Calculated properties

When the reaction BOC(CF3)(CHC(CF3)(O))* → hfac* + B* on Rh(211) (hfac: hexafluoroacetylacetonate) is calculated with harmonic transition-state theory on RPBE//rev-vdW-DF2 (remark: the barrier may be too low, as DFT didn't follow the whole path), the 200 °C forward rate constant, log10(k/s⁻¹) is 3.0, the 300 °C forward rate constant, log10(k/s⁻¹) is 4.9, the 400 °C forward rate constant, log10(k/s⁻¹) is 6.2 and the common logarithm of the rate constant of the back reaction in s⁻¹ per site, at 300 °C and unit coverages is 9.4.